Calculated properties

PBEsol predicts that In2AlP3 (space group P21) has a lattice constant a of 4.050 Å, a lattice constant b of 6.634 Å and a lattice constant c of 10.73 Å.
r²SCAN gives GaAlSb2 (space group P-4m2) a lattice constant a of 4.357 Å and a lattice constant c of 18.43 Å.
r²SCAN gives ScCu5Ga6Si (space group Cm) (close pair) a lattice constant a of 9.753 Å, a lattice constant b of 8.734 Å, a lattice constant c of 9.734 Å and a shortest distance between the two Si atoms of 2.466 Å.
r²SCAN gives Zr2TiMoC4 (space group P-1) a lattice constant a of 3.196 Å, a lattice constant b of 5.532 Å and a lattice constant c of 5.535 Å.